DFT results

- K2UW2O10 in Pnma: DFT (r2SCAN) energy separation ΔE to the next valence band 0.00 eV
- Li3SmY2Se6 in C2/m: DFT (r2SCAN) energy separation ΔE to the next valence band 0.07 eV
- Ca2MgMoN4 in Pmn21: DFT (r2SCAN) energy separation ΔE to the next valence band 0.00 eV
- Zr(HPO4)2 in I41cd: DFT (r2SCAN) energy separation ΔE to the next valence band 0.00 eV